Simulation summary

AlN, gallium-on-aluminum substitution neighboring a nitrogen vacancy defect, charge +2, spin 1/2, about Cs symmetry, nucleus: Al with 4 N at 1.87 to 1.91 Å, 3.02 Å from the atom with the most spin, mean of 2 alike
functional: PBEsol on HSE06 geometries
remark: rough, as it's sensitive to the k-mesh; the isotropic part lacks core polarization
isotropic hyperfine parameter a for ²⁷Al: 10.8 MHz
²⁷Al anisotropic hyperfine constant b (A∥ = a + 2b): 0.75 MHz